Computed values

Task: estimate the rev-vdW-DF2 result for SiCl$_{2}$I adsorbed on the ScSi (010) face terminated by scandium and silicon (c axis shortest, b axis longest).
Answer: d(Cl_ads–Sc_surf), shortest 2.59 Å, d(Si_ads–Sc_surf), shortest 2.74 Å, d(I_ads–Sc_surf), shortest 3.06 Å, d$_{max}$(Cl-Si) within the adsorbate 2.28 Å and intra-adsorbate Si–I bond length 2.83 Å